First-principles data

harmonic transition-state theory on rev-vdW-DF2 gives the dissociation of Si₃H₈* into SiH₃SiH₂* and SiH₃* on the Si-terminated Mo₃Si(110) slab precovered by CO at 3.0 per nm² (1.35 nm² of surface per periodic cell) (remark: this method missed its lab check on clean surfaces' barriers; an adsorbate has partly split) a base-10 logarithm of the per-site reverse rate constant in s⁻¹ at 300 °C and unit coverages of 0.3.
r²SCAN+rVV10 predicts that the band of the Mo-N stretch of N bonded to Mo and Si (mixed with the twist of NH2 bonded to two Si; Si-N stretch of N bonded to Mo and Si; one mode per cell) at the reacting site after the step N-H* + MoCl5 → N-MoCl4* + HCl on β-Si₃N₄(0001) with 6.0 NH₂/nm² and 6.0 NH/nm² (cell covering 1.5 square nanometres) (remark: other bonds also changed, which the equation doesn't show; the product may have lower forms) has an average bond length for the stretching mode of 1.721 Å, a bond-parallel Cartesian force constant k∥ between the two bonded atoms of 40.8 eV/Å² and a fraction of the band's vibrational character from the assigned motion of 37 %.
transition-state theory on r²SCAN+rVV10 predicts that the reaction La-O + CH3OH → La-OCH3 + H-O of one molecule with one La-O bond in La₂Si₂O₇ (amorphous) (one site selected for a low-lying transition state and product, d(La–O) = 2.16 Å, ∠La–O–La = 127° and 138° involving this bond, attacked La with 6 O neighbors, leaving O with 3 La) (remark: not checked against measurements; a learned potential made the glass; other bonds change too; the search is unsure in glasses with a metal; the attacked bond doesn't fully break; the starting state may be no true minimum; no tunnelling or back reaction) has a log₁₀ k (k in s⁻¹, from the reactant complex, 400 °C) of 7.2 and a log₁₀ k (k in s⁻¹, from the reactant complex, 900 °C) of 9.3.
DFT-HSE06 gives Ca on Si's site in 4H-SiC (P63mc) (4H polytype, charge +1, spin 3/2, on the quasi-cubic site of Si, about Cs symmetry, nucleus: C with 3 Si at 1.83 to 1.85 Å and 1 Ca at 2.24 Å, 3.65 Å from the atom with the most spin, mean of 2 alike) (remark: a state with opposed spins is lower; the ground state is unsure) an isotropic HFCC for ¹³C of 13.2 MHz, a ¹³C anisotropic hyperfine parameter b (A∥ = a + 2b) of 13.9 MHz, a N↑ − N↓ in the atom's Voronoi cell of 0.427 electrons, a l = 0 projected spin population in the atom's PAW sphere of 0.013 electrons and a spin-up minus spin-down p occupation in the atom's PAW sphere of 0.232 electrons.
r²SCAN+rVV10 gives lone zinc adatom on suspended monolayer 1H-WSe₂ with one oxygen dopant replacing an Se atom of the upper face (remark: this method missed its lab check) an Eb at the lowest-energy site, relative to the free atom (positive = bound) of 0.39 eV, a saddle-point energy for permeation relative to the free atom of 3.70 eV, a most favourable site energy per Zn atom relative to bulk Zn of 1.30 eV, an energy of the penetration transition state referenced to bulk Zn of 5.39 eV, an energy at the most stable site relative to an adatom on the pristine sheet of -0.20 eV and a transition-state energy for passing through the sheet, relative to an adatom on the pristine sheet of 3.88 eV.
DFT-r2SCAN gives a free-standing [21̄1̄0] nanowire (d = 1.15 nm) of Ta₂N (ditantalum nitride) (P3̄m1, No. 164) (wire stoichiometry Ta₁₆N₈, 24 atoms in the 1D unit cell) (remark: this method missed its lab check on elements' work functions; magnetic here, unlike the bulk, perhaps spuriously) a workfunction ϕ of 4.28 eV.
r²SCAN molecular dynamics predicts that one impact of a neutral 25 eV Cl atom on TiN(100) surface without adsorbates (normal impact, 0.1 Å off the highest Ti site, straight-line path 0.10 Å from an Ti 0.2 Å beneath the top and 0.10 Å from an N 2.2 Å beneath the top, slab temperature 0 K, depth zero at the host's top atom, positive beneath and negative above it) (remark: one trajectory, not a mean) has a projectile depth d(t = 44.7 fs) of -2.03 Å.
r²SCAN+rVV10 predicts that the etch step (*Ge)2(*GeF)GeF + MeOH(g) → (*Ge)2(*GeF)Ge(OCH3) + HF(g) (MeOH replacing F) on (2×1) Ge(100) with one fluorine atom chemisorbed on each atom of the surface dimers (computational cell spanning 1.28 nm² in the surface plane) (remark: its k-points omit Γ, so the gap may be too wide) has an E_HOMO − E_vac of the slab before reaction of -7.30 eV, an E_LUMO − E_vac of the slab before reaction of -5.94 eV and a vacuum-aligned highest occupied level of the product slab, free of gaseous products of -6.78 eV.
transition-state theory with Eckart tunneling on ωB97M-V//ωB97X-D3(BJ) predicts that the gas-phase oxidative addition RhCl(CO) + H2S → RhH(SH)Cl(CO) (remark: this method missed its lab check on rates; in ωB97M-V at 300 °C it's limited by collisions, so only an upper bound; needs a change of spin, so may be far slower; another path, which needs no crossing of spins, may set the rate; overstated, as the saddle lies below the reactants; may be far slower at low pressure) has a common logarithm of the limiting high-pressure reaction probability per collision via the singlet route at 100 °C of 0.0, a common logarithm of the limiting high-pressure reaction probability per collision via the singlet route at 200 °C of 0.0, a common logarithm of the limiting high-pressure reaction probability per collision via the singlet route at 300 °C of -0.1 and a common logarithm of the limiting high-pressure reaction probability per collision via the singlet route at 400 °C of -0.3.
DFT-r2SCAN gives the O–P complex (Oᵢ–P_{Ge}) in zinc-blende SiGe (an ordered alloy, charge -1, C2v symmetry, local vibrational mode: the 5th highest of 8, mostly of atoms other than the defect's O and P) a fraction of the mode's kinetic energy on a Si atom 1.72 Å from the defect's O atom (larger fraction of 2 such atoms) of 0.20, a lesser of the fractional contributions to the mode kinetic energy from the 2 Si neighbours 1.72 Å away from the O of the defect of 0.20, a fraction of the mode's kinetic energy on a Si atom 2.28 Å from the defect's P atom (larger fraction of 2 such atoms) of 0.06 and a lesser of the fractional contributions to the mode kinetic energy from the 2 Si neighbours 2.28 Å away from the P of the defect of 0.06.
r²SCAN+rVV10 gives a free-standing (100) film of 6 cation layers cut from body-centred tetragonal (P42/mnm) AlN (indexed on a 5.3 × 5.3 × 3.1 Å cell, 2×1 cell, with 2 H2O taken up on each face per 33 Å² cell) (remark: this method missed its lab check) a specific surface energy (mean of both faces, relative to the crystal and free H2O at 0 K) of -0.91 J/m2 and a [E(slab + n H₂O) − E(bare slab) − n E(H₂O)]/n of -2.906 eV.
r²SCAN+rVV10 on rev-vdW-DF2 geometries gives an ordered monolayer of the carboxylic acid C7H6O2 (R-COOH → RCOO* + H*, R = phenyl, H* on a surface anion) on clean (110) facet of RuO₂ (molecules packed at 2.55 per nm², 1 to a cell) (remark: this kind of calculation missed its lab check; r2SCAN+rVV10's magnetism here may be an artefact; such changes were mostly too negative; without spin, though the layer may be magnetic) a ΔΦ of -1.32 eV.
RPBE//rev-vdW-DF2 predicts that the reaction H2* → 2 H* on Al/Rh-terminated RhAl(110) precovered with 13.8 H per nm² (1.01 nm² cell) (remark: not checked against measurements) has a reaction energy with each species adsorbed separately of 0.13 eV.
ωB97M-V/SMD//B3LYP-D4 predicts that the first transition state of wet HF etching of the Si-N bond in SiF₃-NHSiF₃, a silicon nitride cluster model, with H₃O⁺ in the solution (3 further explicit waters, etchant at 1 mol/L, its parts already together, associative path; at this point: Si-F forms and H transfer) has a Wiberg index of the scissile Si–N bond to the leaving group of 0.78, an IAO charge on the central Si atom of 2.08 e, a leaving-nitrogen IAO charge of -1.23 e and a Si-F WBO (bond being formed) of 0.10.
HSE06 on r²SCAN geometries gives an O atom (bonded to 1 In, 1 Ga and 2 Zn; 3.74 Å from the defect) at an O vacancy with one H 2.7 Å away (charge -1; as H on metal; the missing O was bonded to 1 Ga and 2 Zn; the metals nearest to the vacant site are Ga at 1.4 Å, Zn at 1.8 Å, Ga at 2.9 Å, Zn at 3.4 Å and Ga at 3.7 Å) in low-density amorphous InGaZnO₄ (5.53 g/cm³) (remark: such values missed their lab check; a learned potential made the glass; metals trap two of the electrons, and in HSE06 such forms are almost never as stable as charge +1) a ¹⁷O quadrupole coupling C_Q (eQV_zz/h) of 2.95 MHz.
PBEsol on r²SCAN geometries gives an additional tungsten atom in the amorphous W₃₆Si₁₄N₅₀ matrix (initially placed in the largest voids and relaxed, averaged over sites) (remark: not checked against measurements; a learned potential made the glass; an estimate, as the glass settled further at some sites) a solution energy with respect to elemental bulk W of 0.34 eV.
ωB97M-V/SMD//B3LYP-D4 with no outer waters predicts that aqueous [Mo(C3H2O4)(H2O)4]⁺ (octahedral, quartet, ligand bound by 2 carboxyl O; ligand, in any protonation state: malonate) has a HOMO energy level (E_HOMO) of -8.727 eV, a lowest virtual orbital energy εL (possibly a diffuse state) of 0.428 eV, an implicit solvation energy of -532.6 kJ mol⁻¹ and a dipole moment about the center of mass of 25.01 D.
binary-encounter-Bethe (BEB) theory on Hartree-Fock orbitals with an ωB97M-V threshold gives gaseous SnCpMe3 (name: (cyclopentadienyl)trimethyltin) (remark: this method missed its lab check) a total electron ionization (EI) cross-section maximum of 23.9 Å².
HSE06 on r²SCAN geometries gives an O atom (bonded to 3 Zn; 2.80 Å from the defect) at an O vacancy holding one H (charge -1; as H on metal; the missing O was bonded to 1 Ga and 3 Zn; nearest metals Zn at 1.5 Å, Ga at 1.7 Å, Zn at 2.0 Å, Zn at 2.3 Å and Ga at 3.4 Å) in amorphous multicomponent oxide with In, Ga and Zn cations in a mole ratio of 1:3:6 (remark: such values missed their lab check; a learned potential made the glass; metals trap two of the electrons, and in HSE06 such forms are almost never as stable as charge +1) a ¹⁷O quadrupole coupling C_Q (eQV_zz/h) of 4.56 MHz.
r²SCAN+rVV10 gives the reaction Si-O + CH3OH → Si-OCH3 + H-O of one molecule with one Si-O bond in HfSiO₄ (amorphous) (one site selected for a low-lying product, d(Si–O) = 1.59 Å, ∠Si–O–Hf = 103°, attacked Si with 4 O neighbors, leaving O with 1 Si and 1 Hf) (remark: not checked against measurements; a learned potential made the glass; other bonds change too; the search is unsure in glasses with a metal) an energy of the pre-reaction complex relative to the gas-phase molecule and the bare glass of 0.12 eV.
dielectric-dependent range-separated hybrid r²SCAN gives vacancy–substitutional complex V_Se–Fe_Mo in a freestanding 2H-MoSe₂ sheet (remark: such values missed their lab check) a (0/+) donor level above the valence band of 0.64 eV, a (0/+) donor level below the conduction band of 1.80 eV, an absolute (+1/0) transition level (vacuum level = 0) of -5.35 eV, a (−/0) acceptor level above the valence band of 1.54 eV, a (−/0) acceptor level below the conduction band of 0.89 eV and an absolute (0/-1) transition level (vacuum level = 0) of -4.44 eV.
rev-vdW-DF2 with HSE06 band edges gives K incorporated on the Sb sublattice (KSb) in orthorhombic antimony selenide (substitutional on Wyckoff site 4c, surrounded by 6 selenium atoms at a mean 2.95 Å, atoms taken from and returned to the pure elements) (remark: not checked against measurements) a formation energy with the Fermi level at midgap of -1.25 eV and a thermodynamically stable charge state at EF = E_VBM + Eg/2 of -2 e.
PBEsol on r²SCAN geometries predicts that Mn interstitial migration in Ta₂AlC (P6₃/mmc, No. 194) has a Mn magnetic moment at the saddle point of 2.07 μB.
DFT-HSE06 predicts that the Sr–F complex (SrHf–FO) in HfZrO₄ (HZO) (Pc, No. 7) (polar orthorhombic phase, Hf and Zr in alternate (001) planes, charge 0, spin 1/2, on the O site with 2 Hf and 1 Zr at a mean 2.11 Å, about C1 symmetry, nucleus: Sr with 1 F at 2.25 Å and 7 O at 2.31 to 3.13 Å, part of the defect, 4.67 Å from the atom with the most spin) (remark: this charge is never the stable one; the defect's images may have set the spin's place; the isotropic part lacks core polarization) has a ⁸⁷Sr principal hyperfine coupling constant of smallest magnitude of -1.65 MHz, an intermediate-magnitude principal value of the ⁸⁷Sr hyperfine tensor of -1.66 MHz and a ⁸⁷Sr A-tensor principal value A3 (ordered by increasing magnitude) of -9.26 MHz.
DFT-r2SCAN gives an O atom (bonded to 2 Ga; 3.47 Å from the defect) at interstitial H (charge -1; as H on metal; nearest metals Ga at 1.5 Å, Ga at 2.2 Å, Ga at 2.7 Å, Ga at 2.8 Å and Ga at 2.9 Å) in a-Ga₂O₃ (remark: such values missed their lab check; a learned potential made the glass; usually not the lowest form at this charge; the sign means little, as η is near 1) a ¹⁷O quadrupole coupling C_Q (eQV_zz/h) of -5.47 MHz and a quadrupolar asymmetry parameter ηQ of 0.98.
PBEsol ΔSCF on r²SCAN geometries predicts that a Ti atom (bonded to 1 O at 1.81 Å and 5 N at 2.04 to 2.21 Å; 2.7 Å from the defect's centre; in the electrode's outer plane) at H on O's site (2.0 Å into the monoclinic HfO2(010) from the electrode's outer plane) in a stack of monoclinic HfO2(010) between TiN(001) electrodes with 7.5 more O per nm² (remark: atoms' shifts narrowly missed their lab check; one small model of the interface; includes a wider rearrangement of the stack; atoms move off their sites) has a Ti 2p3/2 BE (vs. EF, calibrated to one measured line) of 456.13 eV, a Ti 2p binding energy shift with respect to the average peak position within the electrode without the defect of 0.56 eV, an initial-state (IS) core-level shift ΔEIS of Ti 2p, with the mean binding energy inside the electrode of the defect-free system taken as zero of 0.24 eV and a total minus initial-state Ti 2p core-level shift, both measured from the mean line inside the electrode in the defect-free model of 0.32 eV.
r²SCAN+rVV10//rev-vdW-DF2 predicts that H₂ coadsorbed with EtCp on Rh(211) (EtCp preadsorbed at 2.2 nm⁻²) (1.78 nm² of surface per periodic cell) (remark: the same calculation in rev-vdW-DF2 missed its lab check on clean surfaces; it may split as it lands; the search may have missed a lower arrangement of the layer; the slab's lower magnetic state isn't used) has a surface binding energy of the adsorbate, Eb (negative if bound) of -0.12 eV.
r²SCAN+rVV10 gives the initially bare (010) surface of α-MoO₃ after O → 2 Cl exchange at 3.1 O sites per nm² (simulation cell with a 1.29 nm² cross-section parallel to the surface) (remark: a rebuilt layer, which a real surface needn't reach; from a provisional projection; the slab may be too thin) an average ICOHP of the intact Mo–O back bonds before surface modification (lifted surface Mo bonded to 3 added Cl) of -2.73 eV and a post-modification average ICOHP of the intact back-bonds to O from a raised surface Mo coordinated to 3 added Cl of -5.76 eV.
RPBE//r²SCAN+rVV10 gives the reaction Ni* + 2 HCl(g) + CO(g) → NiCl2(CO)(g) + H2(g) at the added Ni atom (originally bonded to 3 Ni) on Ni(111) with an adatom (simulation cell with a 1.30 nm² cross-section parallel to the surface) (remark: not checked against measurements; another spin state is close in energy) an overall reaction energy per removed atom of -0.72 eV.
PBE0-D3(BJ)/SMD//B3LYP-D4 gives the aqueous cleavage of the Si-O bond of Si(CF₃)(OH)₂-OSiH₃ (a cluster model of a low-k film or a silane's monolayer) by F⁻ (3 additional explicit H₂O, etchant at 1 mol L⁻¹, associative reaction path) (remark: this method missed its lab check) an activation free energy at 25 °C (largest rise from the reactants or any earlier minimum) of 69.3 kJ mol⁻¹ and a base-10 logarithm of the per-bond Eyring rate in s⁻¹ at 25 °C and an etchant concentration of 1 mol L⁻¹ of 0.6.
optB88-vdW//rev-vdW-DF2 gives the surface reaction HCOOH_ads → HCOO_ads + H_ads on Mo(110) with 4.5 × 10¹⁴ cm⁻² of preadsorbed N(CH₃)₂ (1.12 nm² of surface per periodic cell) (remark: the same calculation in rev-vdW-DF2 missed its lab check on clean surfaces' barriers; the layer rearranges into a higher form than its reference, and a lower one may exist; an adsorbed state may be short-lived; the barrier may be too high, as the path starts above the reactants' lowest state) an Ea of the reverse step, with the products adsorbed apart as the reference of 1.54 eV.
PBEsol ΔSCF on r²SCAN geometries predicts that Ag on Zn's site next to Mg on Zn's site in wurtzite ZnO (P63mc) (charge -1, atom: Ag with 4 O at 2.28 to 2.30 Å, part of the defect) (remark: such values missed their lab check, which had only other elements) has an Ag 3d core-level binding energy shift relative to substitutional Ag on the Zn site in charge state -1 of 0.05 eV.